Simulation summary

According to GFN1-xTB (tight binding), InGa2As3 in P3m1 (under biaxial strain of +1.6% in the (10-10) plane) has a mean atomic volume of 25.0 Å^3/atom.